[DFT (LDA)] anatase TiO2 with 1 La for Ti and 1 V for Ti in 16 formula units, lowest arrangement found, stress-free, space group P1, the ideal anatase cell's axes a ≤ b (remark: not checked against measurements; includes local shifts around the defects): average polar displacement of Ti along a = 0.002 Å, mean polar off-centring of titanium along the b axis = 0.004 Å, average polar displacement of Ti along c = 0.054 Å